compound  system  method  remark  layer-averaged bond length for cation layer 1 (layer 1 outermost, both faces averaged) [Å]  layer-averaged bond length for cation layer 2 (layer 1 outermost, both faces averaged) [Å]  layer-averaged bond length for cation layer 3 (layer 1 outermost, both faces averaged) [Å]
unsupported 6-cation-layer ZrO$_2$ (100) slab cleaved from the antipolar Pbca phase  indexed on a 10.1 × 5.3 × 5.1 Å cell, 1×2 cell, bare  r²SCAN+rVV10  not checked against measurements  2.088  2.147  2.153